Calculated properties

With r2SCAN, we obtain for Sc$_4$FeRh$_5$ (space group P4/mmm) a shear modulus of 67.9 GPa, a Young's modulus of 178 GPa, a Poisson ratio of 0.31, a density of 7.84 g/cm³, a hydrostatic bulk modulus of 158 GPa and a universal anisotropy index of 0.02. Calculations on Hf$_2$ZrAu (space group P4/mmm) with r2SCAN yield a mean Bader basin volume (Hf) of 20.1 Å³, a mean Bader basin volume (Zr) of 19.0 Å³ and a mean Bader basin volume (Au) of 24.6 Å³. Calculations on Bi$_2$FeF$_8$ (space group C2/m) with r2SCAN+U+rVV10 yield a volume of 12 Å³/atom. Calculations on Cs2Li2USe4 (space group C2/m) with r2SCAN+rVV10 shifted to the HSE06 gap yield a refractive index at long wavelengths of 2.10, an electronic permittivity of 4.42, a refractive index at 589 nm of 2.19, a birefringence at long wavelengths of 0.089, a birefringence at 589 nm of 0.117 and a Abbe number of 16. Calculations on CeFeSi$_2$ (space group P$\bar{1}$) with r2SCAN yield a mean Bader charge (Ce) of 1.43 e, a mean Bader charge (Fe) of -0.45 e and a mean Bader charge (Si) of -0.49 e. Calculations on Sc$_3$GaC (space group Pm$\bar{3}$m) with r2SCAN yield an interband ε2 (0.5 eV) of 24, an interband ε2 (0.75 eV) of 18, an interband ε2 (1 eV) of 15, an interband ε2 (1.25 eV) of 14, an interband ε2 (1.5 eV) of 15 and an interband ε2 (2 eV) of 14. Calculations on Y$_2$Fe$_2$Al (space group P4/mbm) with r2SCAN yield a formation energy of -0.1 eV/atom. With r2SCAN, we obtain for RbIr2F11 (space group Ibam) a formation energy of -1.9 eV/atom. With r2SCAN, we obtain for Zr$_5$TiCo$_6$ (space group C2/m) a shear modulus of 55.2 GPa, a Young's modulus of 146 GPa, a Poisson ratio of 0.32, a density of 7.52 g/cm³, a hydrostatic bulk modulus of 136 GPa and a universal anisotropy index of 1.5. Calculations on HfZr (space group Pmma) with r2SCAN yield a mean Bader charge (Hf) of -0.39 e and a mean Bader charge (Zr) of 0.39 e. Calculations on Li$_2$EuGeO$_2$S$_2$ (space group C2) with r2SCAN yield a mean Bader basin volume (Li) of 3.5 Å³, a mean Bader basin volume (Eu) of 20.3 Å³, a mean Bader basin volume (Ge) of 10.2 Å³, a mean Bader basin volume (O) of 17.6 Å³ and a mean Bader basin volume (S) of 30.0 Å³. With r2SCAN, we obtain for TiTa$_3$Nb$_4$ (space group P4/mmm) a wavelength (dip in reflectance) of 540 nm and a reflectance (dip in reflectance) of 45 %. With r2SCAN+rVV10 shifted to the HSE06 gap, we obtain for Rb$_2$PbCeS$_4$ (space group P2/m) a calculated onset above band gap of 0.37 eV, an onset of direct absorption at 10 per μm of 2.65 eV, a direct absorption at 589 nm of 8.8 per μm and an efficiency of an ideal solar cell 0.5 μm thick by direct absorption of 22.4 %. Calculations on Ho6Ni2Sn (space group Immm) with r2SCAN yield a width of hyperbolic range of 0.00 eV and a mean interband ε2 from 800 to 2500 nm of 38. Calculations on K$_2$ScSbTe$_4$ (space group P2/m) with HSE06 yield a calculated least direct gap of 1.69 eV, a calculated band gap with spin-orbit coupling of 1.49 eV and a calculated least direct gap with spin-orbit coupling of 1.49 eV. With r2SCAN, we obtain for CaPdGe$_3$ (space group P2/m) a mean Bader charge (Ca) of 1.42 e, a mean Bader charge (Pd) of -0.82 e and a mean Bader charge (Ge) of -0.20 e. Calculations on Sr$_2$ZnRuO$_6$ (space group P2$_1$/c) with r2SCAN yield a formation energy of -2.1 eV/atom. With r2SCAN+rVV10, we obtain for AgZn$_2$InTe$_4$ (space group I$\bar{4}$2m) an elastic constant (C11) of 63.4 GPa, an elastic constant (C12) of 40.2 GPa, an elastic constant (C13) of 41.0 GPa, an elastic constant (C33) of 64.6 GPa, an elastic constant (C44) of 25.2 GPa and an elastic constant (C66) of 25.3 GPa. Calculations on La$_4$PdPTe$_2$ (space group P2/m) with r2SCAN+rVV10 yield a mean Bader charge (La) of 1.55 e, a mean Bader charge (Pd) of -1.65 e, a mean Bader charge (P) of -1.87 e and a mean Bader charge (Te) of -1.34 e. Calculations on KNaNbOF$_5$ (space group P4/nmm) with r2SCAN yield an electrons per atom (filled shells, K 3p) of 6.0, a band centre from the valence band top (filled shells, K 3p) of -9.85 eV, an electrons per atom (filled shells, Nb 4d) of 2.4, a band centre from the valence band top (filled shells, Nb 4d) of -2.77 eV, an electrons per atom (filled shells, O 2p) of 4.6 and a band centre from the valence band top (filled shells, O 2p) of -0.25 eV. With r2SCAN+rVV10 shifted to the HSE06 gap, we obtain for C$_{15}$H$_{11}$N$_3$O$_6$ (space group P$\bar{1}$) a refractive index at 589 nm (at 27° from a) of 1.59, a refractive index at 589 nm (at 26° from b) of 1.89 and a refractive index at 589 nm (at 30° from c) of 1.99. With r2SCAN, we obtain for CsRb2Au3 (space group P4/mmm) a mean Bader charge (Cs) of 0.76 e, a mean Bader charge (Rb) of 0.78 e and a mean Bader charge (Au) of -0.77 e. Calculations on RbMgBe$_3$F$_9$ (space group P$\bar{6}$c2) with r2SCAN yield an electron mass (in the ab plane) of 0.64 m_e and an electron mass (along c) of 0.58 m_e. Calculations on Pd$_3$Au$_2$Ga$_8$ (space group Cmmm) with r2SCAN yield a mean Bader charge (Pd) of -0.68 e, a mean Bader charge (Au) of -1.04 e and a mean Bader charge (Ga) of 0.52 e.